Computed values

When the phosphorus-fluorine pair (P_C–F_C) in 4H-SiC (4H polytype, charge +1, spin 1/2, on the quasi-cubic site of C and the quasi-cubic site of C, about C1 symmetry, nucleus: Si with 3 C at 1.86 to 1.88 Å, with the most spin) is calculated with r2SCAN on HSE06 geometries (remark: the isotropic part lacks core polarization), the isotropic part of the ²⁹Si hyperfine tensor is -424 MHz and the axial spin-dipolar term b of the ²⁹Si A-tensor (A∥ = a_iso + 2b) is -54.7 MHz.
When the vacancy-tellurium pair (Va_Si–Te_Si) in diamond cubic Si (Fd3̄m) (charge 0, spin 1, about C3v symmetry, nucleus: Si with 3 Si at 2.35 to 2.37 Å, with the most spin, mean of 3 alike) is calculated with r2SCAN on HSE06 geometries (remark: the ground state is unsure; the isotropic part lacks core polarization), the isotropic part of the ²⁹Si hyperfine tensor is -206 MHz and the axial spin-dipolar term b of the ²⁹Si A-tensor (A∥ = a_iso + 2b) is -17.7 MHz.